DFT results

DFT-r2SCAN gives the point defect B$_{\mathrm{Be}}$ in wurtzite beryllium monoxide (in the q = -3 charge state) (remark: such values missed their lab check, which had only other elements; functionals differ on Be's initial-state shifts) an initial-state Be 1s binding-energy shift from the perfect crystal (one atom 1.9 Å from the defect's centre) of -2.11 eV, an initial-state Be 1s binding-energy shift from the perfect crystal (one atom 2.2 Å from the defect's centre) of -1.88 eV, an initial-state Be 1s binding-energy shift from the perfect crystal (one atom 2.3 Å from the defect's centre) of -2.47 eV, an initial-state Be 1s binding-energy shift from the perfect crystal (one atom 2.4 Å from the defect's centre) of -1.64 eV, an initial-state Be 1s binding-energy shift from the perfect crystal (one atom 2.5 Å from the defect's centre, the lower in value of 2 sorts there) of -2.23 eV and an initial-state Be 1s binding-energy shift from the perfect crystal (one atom 2.5 Å from the defect's centre, the higher in value of 2 sorts there) of -1.57 eV.